DFT results

amorphous InGaZnO₄ quenched at 3 K/ps, Ga atom (neighbours O at 1.81, 1.83 and 1.89 Å; H at 1.67 Å; nearest metal Zn at 3.01 Å; 1.67 Å from the defect) at an O vacancy holding two H (charge +2; as one H on metal and a hydroxyl; the missing O was bonded to 2 In and 1 Ga; nearest metals Ga at 1.9 Å, In at 2.0 Å, In at 2.3 Å, Ga at 3.3 Å and Zn at 3.6 Å) by DFT-r2SCAN (remark: such values missed their lab check; a learned potential made the glass) => C_Q(⁷¹Ga) -14.1 MHz, quadrupolar asymmetry parameter ηQ 0.67